First-principles data

RPBE ΔSCF on r²SCAN+rVV10 geometries predicts that an I atom (bonded to Si, and to Mo of the surface) of intact adsorbed SiH2I2 on Mo(110) surface with a 1/2 ML (2×1) oxygen overlayer in threefold sites (at a coverage of 0.89/nm²) (remark: its lab check passed, but had no case like this; at best metastable, as a reacted form is lower) has a core-level I 3d5/2 binding energy (from the Fermi level, calibrated to one measured line) of 620.54 eV.
optB88-vdW//rev-vdW-DF2 predicts that the reaction 3/2 MoSi2(s) + MoOCl4(g) → 1/2 Mo5Si3(s) + 1/2 SiO2(s) + SiCl4(g) (remark: this method missed its lab check, putting depositions too far uphill) has an electronic reaction energy of -3.70 eV, a reaction free energy with each gas at 1 bar (200 °C) of -3.55 eV, a reaction free energy with each gas at 1 bar (300 °C) of -3.52 eV and a reaction free energy with each gas at 1 bar (400 °C) of -3.50 eV.